IrNi6Au in P4/mmm was studied in r2SCAN meta-GGA, where its total magnetic moment per atom equals 0.71 μB/atom.
Within HSE06 hybrid DFT, TlNiAlF6 in #149 (+1.2% biaxial strain in the (0001) plane) is found to have a total magnetic moment per atom of 0.22 μB/atom.